Calculated properties

Crystal  Functional  Remark  Result
the reaction (Cp)* → CHCHCHCHCH* on Rh(100)  harmonic transition-state theory on optB88-vdW//rev-vdW-DF2  the same calculation in rev-vdW-DF2 missed its lab check on barriers  200 °C forward rate constant, log10(k/s⁻¹) 1.7; 300 °C forward rate constant, log10(k/s⁻¹) 3.6; 400 °C forward rate constant, log10(k/s⁻¹) 4.9; lg(k_rev/s⁻¹) at 300 °C 8.5
dissociation of adsorbed CH3 into adsorbed CH2 and H on Ir(100)  harmonic transition-state theory on optB88-vdW//rev-vdW-DF2  the same calculation in rev-vdW-DF2 missed its lab check on barriers  200 °C forward rate constant, log10(k/s⁻¹) 12.0; 300 °C forward rate constant, log10(k/s⁻¹) 12.2; 400 °C forward rate constant, log10(k/s⁻¹) 12.4; 300 °C reverse rate constant per site at unit coverages, log10(k/s⁻¹) 8.2